DFT results

Calculations on an O atom (bonded to 4 Zn; 3.13 Å from the defect) at an O vacancy (charge 0; the missing O was bonded to 1 In and 3 Zn; nearest metals In at 2.1 Å, Zn at 2.2 Å, Zn at 2.5 Å, Zn at 2.7 Å and Zn at 3.1 Å) in amorphous In-Zn oxide (In:Zn = 1:5) with HSE06 on r²SCAN geometries (remark: such values missed their lab check; a learned potential made the glass; it may ionize in a larger cell; the sign means little, as η is near 1) yield a ¹⁷O QCC (C_Q) of -2.34 MHz.
With PBEsol ΔSCF on r²SCAN+rVV10 geometries, we obtain for a C atom (in CH2; bonded to 2 H, and to 3 Ta of the surface) of reacted SiMe3(NMe2) (split into C4H12NSi (on Ta), CH2 (on Ta) and H (on Ta)) on bare θ-TaN(0001), ending in Ta (1.12 nm⁻² coverage) (remark: its lab check passed, but had no case like this; the surface is metastable, as it has a lower form; other products may be lower) an E_B(C 1s) (E_F = 0, calibrated to one experimental line) of 283.50 eV.
Calculations on the Ti–H complex (Ti_Si–H_i) in β-Si3N4 [P63/m] (total magnetic moment 0 μB for q = +1 and 1 μB for q = 0, metastable configuration at q = 0) with DD-r²SCAN (remark: such values missed their lab check) yield a vertical luminescence energy for conduction-band electron capture, initial defect charge +1 of 2.94 eV, a Franck-Condon photoionization energy for electron release from charge 0 of 4.64 eV, a vertical emission energy for radiative hole capture at charge state 0 of 2.31 eV and an optical ionization energy (vertical) for hole detrapping from charge +1 of 4.01 eV.
With rev-vdW-DF2, we obtain for the bond-breaking step RhF6* → RhF5* + fluorine adatom on rhodium (111) with a preadsorbed CO density of 7.9 nm⁻² (1.01 nm² of surface per periodic cell) (remark: this method missed its lab check on clean surfaces' barriers; any barrier to entering the layer is left out) a transition-state energy relative to the gas-phase reactant of -2.33 eV.
Calculations on the reaction Si2H6(g) → SiH3* + SiH3* (dissociative adsorption; SiH3 goes to the Ga atom and SiH3 to the As atom) at two top atoms that face each other across a trough (bare Ga and bare As) on bare GaAs(110) (cell cross-section 1.35 nm² parallel to the surface) with r²SCAN+rVV10 yield an interatomic distance of the newly created Si-Ga bond in the reaction product of 2.42 angstrom and an interatomic distance of the newly created Si-As bond in the reaction product of 2.34 angstrom.
Calculations on Cr at an interstitial site (Cr_i) in orthorhombic Sb2Se3 [Pnma] with HSE06 (remark: a lower state may be missing; this method missed its lab check on levels) yield a zero-phonon line for electron capture in charge state +3 of 0.81 eV, a reorganization energy for electron capture by the q = +3 defect of 0.39 eV, a mean phonon energy E_ph for capture of an electron by the +3 charge state of 14 meV, a Huang–Rhys factor S (lower bound, electron capture, q = +3) of 27.0, a classical nonradiative multiphonon (NMP) barrier for electron capture in charge state +3 of 0.11 eV and an E_em (radiative e⁻ capture, initial charge +3) of 0.42 eV.
With rev-vdW-DF2, we obtain for HCO* on Ir(100) (remark: this method missed its lab check) a formation energy w.r.t. CH4(g) + H2O(g) + H2(g) of 0.74 eV.
With r²SCAN on HSE06 geometries, we obtain for Co at an interstitial site (Co_i) in Si (charge 0, spin 1/2, about D3d symmetry, nucleus: Si with 1 Co at 2.33 Å and 4 Si at 2.33 to 2.43 Å, 2.33 Å from the atom with the most spin, mean of 6 alike) (remark: not HSE06's ground state) a site spin magnetisation (Voronoi-cell integration) of -0.018 electrons.